| crystal | case | functional | remark | result |
|---|---|---|---|---|
| aqueous cleavage of the Ge-Ge bond of GeH3-GeH3 (a cluster model of germanium) by HF2⁻ | 3 further explicit waters, etchant at 1 mol/L, direct path with no adduct | ωB97M-V/SMD//B3LYP-D4 | this method missed its lab check; the change with temperature is unreliable; rough, as its top isn't a saddle; ωB97M-V's barriers for Ge and SiGe are far above those from measured etch rates | Gibbs energy barrier at 80 °C (largest rise from the reactants or any minimum reached first) 153.5 kJ/mol; log10 of the Eyring rate per bond in s⁻¹ (80 °C, 1 mol/L of etchant) -9.8 |
| the aqueous cleavage of the Si-O bond of SiF2-O in the ring SiF2O(SiH2O)2 (a cluster model of strained SiO2) by F⁻ | 3 further explicit waters, etchant at 1 mol/L, associative path | ωB97M-V/SMD//B3LYP-D4 | this method missed its lab check; the change with temperature is unreliable | Gibbs energy barrier at 80 °C (largest rise from the reactants or any minimum reached first) 42.7 kJ/mol; log10 of the Eyring rate per bond in s⁻¹ (80 °C, 1 mol/L of etchant) 6.5 |
| cleavage of the Si–Ge bond by HF in water for the SiH(GeH3)(SiH3)-GeH3 cluster model of SiGe | 3 further explicit waters, etchant at 1 mol/L, associative path | ωB97M-V/SMD//B3LYP-D4 | this method missed its lab check; the change with temperature is unreliable; ωB97M-V's barriers for Ge and SiGe are far above those from measured etch rates | Gibbs energy barrier at 80 °C (largest rise from the reactants or any minimum reached first) 112.6 kJ/mol; log10 of the Eyring rate per bond in s⁻¹ (80 °C, 1 mol/L of etchant) -3.8 |
| wet-etch step in which HF2⁻(aq) cleaves the Zn-O bond of Zn(OH)(H2O)2-OSn(OH)3 (a cluster standing in for IGZO, ITO or another oxide of In, Ga, Zn or Sn) | 3 further explicit waters, etchant at 1 mol/L, a path on which the metal first binds the new group | ωB97M-V/SMD//B3LYP-D4 | this method missed its lab check; the change with temperature is unreliable; the metal has fewer neighbors than in many solids, so may react far more easily than its film; the metal may hold too few waters; ωB97M-V's barriers on metals are below measured ones; forms with a further bridge, which can be much lower, were left out | Gibbs energy barrier at 80 °C (largest rise from the reactants or any minimum reached first) 35.2 kJ/mol; log10 of the Eyring rate per bond in s⁻¹ (80 °C, 1 mol/L of etchant) 7.7 |
| hydrolytic cleavage of the silicon–germanium bond of the SiGe model compound SiH2(GeH3)-GeH3 by H2O in an aqueous medium | 3 further explicit waters, in pure water, associative path | ωB97M-V/SMD//B3LYP-D4 | this method missed its lab check; the change with temperature is unreliable; ωB97M-V's barriers for Ge and SiGe are far above those from measured etch rates | Gibbs energy barrier at 80 °C (largest rise from the reactants or any minimum reached first) 124.1 kJ/mol; log10 of the Eyring rate per bond in s⁻¹ (80 °C, in pure water) -5.5; Gibbs energy barrier at 160 °C (largest rise from the reactants or any minimum reached first) 137.2 kJ/mol; log10 of the Eyring rate per bond in s⁻¹ (160 °C, in pure water) -3.6 |
| cleavage of the Ga–P bond by H3PO4 in water for the Ga(OH)2(H2O)-PH2 cluster model of GaP | 3 further explicit waters, etchant at 1 mol/L, a path on which the metal first binds the new group | ωB97M-V/SMD//B3LYP-D4 | this method missed its lab check; the change with temperature is unreliable; the metal has fewer neighbors than in many solids, so may react far more easily than its film; the metal may hold too few waters; ωB97M-V's barriers on metals are below measured ones | Gibbs energy barrier at 80 °C (largest rise from the reactants or any minimum reached first) 75.8 kJ/mol; log10 of the Eyring rate per bond in s⁻¹ (80 °C, 1 mol/L of etchant) 1.7; Gibbs energy barrier at 160 °C (largest rise from the reactants or any minimum reached first) 77.1 kJ/mol; log10 of the Eyring rate per bond in s⁻¹ (160 °C, 1 mol/L of etchant) 3.7 |
| oxidation of the Ge–Si bond in the SiGe cluster model Ge(GeH3)2(OH)-SiH3 by HO2⁻ in water | 3 further explicit waters, etchant at 1 mol/L, multistep oxidation | ωB97M-V/SMD//B3LYP-D4 | this method missed its lab check; the change with temperature is unreliable; a lower path may exist; ωB97M-V's barriers for Ge and SiGe are far above those from measured etch rates | Gibbs energy barrier at 80 °C (largest rise from the reactants or any minimum reached first) 39.4 kJ/mol; log10 of the Eyring rate per bond in s⁻¹ (80 °C, 1 mol/L of etchant) 7.0 |
| aqueous cleavage of the Ge-O bond of Ge(OH)3-OH by H2O2 (keeping its O-O bond) | 3 further explicit waters, etchant at 1 mol/L, associative path | ωB97M-V/SMD//B3LYP-D4 | this method missed its lab check; the change with temperature is unreliable | Gibbs energy barrier at 80 °C (largest rise from the reactants or any minimum reached first) 78.2 kJ/mol; log10 of the Eyring rate per bond in s⁻¹ (80 °C, 1 mol/L of etchant) 1.3 |
| the aqueous cleavage of the Ti-O bond of Ti(OH)3-OTi(OH)3 (a cluster model of TiO2) by HCl | 3 further explicit waters, etchant at 1 mol/L, its parts already together, a path on which the metal first binds the new group | ωB97M-V/SMD//B3LYP-D4 | this method missed its lab check; the change with temperature is unreliable; the metal has fewer neighbors than in many solids, so may react far more easily than its film; the metal may hold too few waters; ωB97M-V's barriers on metals are below measured ones; forms with a further bridge, which can be much lower, were left out | Gibbs energy barrier at 80 °C (largest rise from the reactants or any minimum reached first) 51.3 kJ/mol; log10 of the Eyring rate per bond in s⁻¹ (80 °C, 1 mol/L of preassociated etchant) 5.3 |
| OH⁻-mediated Si–N bond breaking in the Si(NHSiH3)2F-NHSiH3 cluster model of silicon nitride in water | 3 further explicit waters, etchant at 1 mol/L, associative path | ωB97M-V/SMD//B3LYP-D4 | this method missed its lab check; the change with temperature is unreliable; ωB97M-V's Si-N barriers are far below those from measured etch rates | Gibbs energy barrier at 80 °C (largest rise from the reactants or any minimum reached first) 61.4 kJ/mol; log10 of the Eyring rate per bond in s⁻¹ (80 °C, 1 mol/L of etchant) 3.8 |
| the aqueous cleavage of the B-O bond of B(OH)2-OSi(OH)3 (a cluster model of borosilicate glass) by water (helped by H3PO4) | 3 further explicit waters, etchant at 1 mol/L, associative path | ωB97M-V/SMD//B3LYP-D4 | this method missed its lab check; the change with temperature is unreliable | Gibbs energy barrier at 80 °C (largest rise from the reactants or any minimum reached first) 68.2 kJ/mol; log10 of the Eyring rate per bond in s⁻¹ (80 °C, 1 mol/L of etchant) 2.8; Gibbs energy barrier at 160 °C (largest rise from the reactants or any minimum reached first) 86.1 kJ/mol; log10 of the Eyring rate per bond in s⁻¹ (160 °C, 1 mol/L of etchant) 2.6 |
| NH3-assisted water attack on B(OH)2–OSi(OH)3 with B–O bond rupture in the aqueous phase (molecular model of borosilicate glass) | 3 further explicit waters, etchant at 1 mol/L, associative path | ωB97M-V/SMD//B3LYP-D4 | this method missed its lab check; the change with temperature is unreliable | Gibbs energy barrier at 80 °C (largest rise from the reactants or any minimum reached first) 52.3 kJ/mol; log10 of the Eyring rate per bond in s⁻¹ (80 °C, 1 mol/L of etchant) 5.1 |
| Ti-O bond breaking by F⁻(aq) in TiO2 modeled as a Ti(OH)2F-OTi(OH)3 cluster | 3 further explicit waters, etchant at 1 mol/L, a path on which the metal first binds the new group | ωB97M-V/SMD//B3LYP-D4 | this method missed its lab check; the change with temperature is unreliable; the metal has fewer neighbors than in many solids, so may react far more easily than its film; the metal may hold too few waters; ωB97M-V's barriers on metals are below measured ones; forms with a further bridge, which can be much lower, were left out | Gibbs energy barrier at 80 °C (largest rise from the reactants or any minimum reached first) 46.6 kJ/mol; log10 of the Eyring rate per bond in s⁻¹ (80 °C, 1 mol/L of etchant) 6.0 |
| the aqueous cleavage of the Si-O bond of SiF3-OAs(OH)2 (a cluster model of arsenic-doped oxide) by HF | 3 further explicit waters, etchant at 1 mol/L, associative path | ωB97M-V/SMD//B3LYP-D4 | this method missed its lab check; the change with temperature is unreliable | Gibbs energy barrier at 80 °C (largest rise from the reactants or any minimum reached first) 54.2 kJ/mol; log10 of the Eyring rate per bond in s⁻¹ (80 °C, 1 mol/L of etchant) 4.8 |
| breaking of the silicon-silicon bond in Si(OH)3-SiH3 (a molecular model of silicon) by liquid water | 2 further explicit waters, in pure water, associative path | ωB97M-V/SMD//B3LYP-D4 | this method missed its lab check; the change with temperature is unreliable | Gibbs energy barrier at 80 °C (largest rise from the reactants or any minimum reached first) 106.6 kJ/mol; log10 of the Eyring rate per bond in s⁻¹ (80 °C, in pure water) -2.9; Gibbs energy barrier at 160 °C (largest rise from the reactants or any minimum reached first) 123.3 kJ/mol; log10 of the Eyring rate per bond in s⁻¹ (160 °C, in pure water) -1.9 |
| oxidation of the In–As bond in the InAs cluster model In(OH)2(H2O)-AsH2 by Cl2 in aqueous solution | 3 further explicit waters, etchant at 1 mol/L, multistep oxidation | ωB97M-V/SMD//B3LYP-D4 | this method missed its lab check; the change with temperature is unreliable; the metal has fewer neighbors than in many solids, so may react far more easily than its film; the metal may hold too few waters; ωB97M-V's barriers on metals are below measured ones | Gibbs energy barrier at 80 °C (largest rise from the reactants or any minimum reached first) 43.8 kJ/mol; log10 of the Eyring rate per bond in s⁻¹ (80 °C, 1 mol/L of etchant) 6.4 |
| attack of aqueous F⁻, accompanied by NH4⁺, on SiO2 (modeled by the Si(OH)3-OSi(OH)3 cluster) with rupture of the Si–O bond | 3 further explicit waters, etchant at 1 mol/L, its parts already together, associative path | ωB97M-V/SMD//B3LYP-D4 | this method missed its lab check; the change with temperature is unreliable | Gibbs energy barrier at 80 °C (largest rise from the reactants or any minimum reached first) 58.8 kJ/mol; log10 of the Eyring rate per bond in s⁻¹ (80 °C, 1 mol/L of preassociated etchant) 4.2 |
| Si–H bond cleavage by H2O in the SiH(GeH3)F–H cluster model of SiGe in aqueous solution | 3 further explicit waters, in pure water, associative path | ωB97M-V/SMD//B3LYP-D4 | this method missed its lab check; the change with temperature is unreliable | Gibbs energy barrier at 80 °C (largest rise from the reactants or any minimum reached first) 84.4 kJ/mol; log10 of the Eyring rate per bond in s⁻¹ (80 °C, in pure water) 0.4; Gibbs energy barrier at 160 °C (largest rise from the reactants or any minimum reached first) 96.5 kJ/mol; log10 of the Eyring rate per bond in s⁻¹ (160 °C, in pure water) 1.3 |
| hydrolytic cleavage of the gallium–nitrogen bond of the GaN model compound GaCl2(H2O)-NH2 by H2O in an aqueous medium | 3 further explicit waters, in pure water, hydrolysis | ωB97M-V/SMD//B3LYP-D4 | this method missed its lab check; the change with temperature is unreliable; the metal has fewer neighbors than in many solids, so may react far more easily than its film; the metal may hold too few waters; ωB97M-V's barriers on metals are below measured ones | Gibbs energy barrier at 80 °C (largest rise from the reactants or any minimum reached first) 57.4 kJ/mol; log10 of the Eyring rate per bond in s⁻¹ (80 °C, in pure water) 4.4; Gibbs energy barrier at 160 °C (largest rise from the reactants or any minimum reached first) 69.4 kJ/mol; log10 of the Eyring rate per bond in s⁻¹ (160 °C, in pure water) 4.6 |
| the aqueous cleavage of the Ga-O bond of Ga(OH)2(H2O)-OGa(OH)2(H2O) (a cluster model of Ga2O3) by HF2⁻ | 3 further explicit waters, etchant at 1 mol/L, a path on which the metal first binds the new group | ωB97M-V/SMD//B3LYP-D4 | this method missed its lab check; the change with temperature is unreliable; rough, as its top isn't a saddle; the metal has fewer neighbors than in many solids, so may react far more easily than its film; the metal may hold too few waters; ωB97M-V's barriers on metals are below measured ones; forms with a further bridge, which can be much lower, were left out | Gibbs energy barrier at 80 °C (largest rise from the reactants or any minimum reached first) 24.4 kJ/mol; log10 of the Eyring rate per bond in s⁻¹ (80 °C, 1 mol/L of etchant) 9.3 |
| the aqueous cleavage of the Si-O bond of Si(CH3)(OH)2-OSi(OH)3 (a cluster model of a low-k organosilicate) by HF2⁻ | 3 further explicit waters, etchant at 1 mol/L, associative path | ωB97M-V/SMD//B3LYP-D4 | this method missed its lab check; the change with temperature is unreliable | Gibbs energy barrier at 80 °C (largest rise from the reactants or any minimum reached first) 57.4 kJ/mol; log10 of the Eyring rate per bond in s⁻¹ (80 °C, 1 mol/L of etchant) 4.4 |
| aqueous oxidation of the Si-Si bond of SiH2(OH)-Si(SiH3)2GeH3 (a cluster model of SiGe) by HO2⁻ | 3 further explicit waters, etchant at 1 mol/L, multistep oxidation | ωB97M-V/SMD//B3LYP-D4 | this method missed its lab check; the change with temperature is unreliable | Gibbs energy barrier at 80 °C (largest rise from the reactants or any minimum reached first) 27.2 kJ/mol; log10 of the Eyring rate per bond in s⁻¹ (80 °C, 1 mol/L of etchant) 8.8 |
| aqueous cleavage of the Si-C bond of Si(OH)3-CH2OH (a cluster model of a low-k film, as made or after a plasma) by HF2⁻ | 3 further explicit waters, etchant at 1 mol/L, associative path | ωB97M-V/SMD//B3LYP-D4 | this method missed its lab check; the change with temperature is unreliable; B3LYP-D4 and ωB97M-V disagree, so the saddle may be misplaced | Gibbs energy barrier at 80 °C (largest rise from the reactants or any minimum reached first) 143.5 kJ/mol; log10 of the Eyring rate per bond in s⁻¹ (80 °C, 1 mol/L of etchant) -8.4 |
| Si-O scission by HOAc (aqueous, SiO2 modeled as the cluster Si(OSiH3)3-OH) | 3 further explicit waters, etchant at 1 mol/L, associative path | ωB97M-V/SMD//B3LYP-D4 | this method missed its lab check; the change with temperature is unreliable | Gibbs energy barrier at 80 °C (largest rise from the reactants or any minimum reached first) 76.3 kJ/mol; log10 of the Eyring rate per bond in s⁻¹ (80 °C, 1 mol/L of etchant) 1.6 |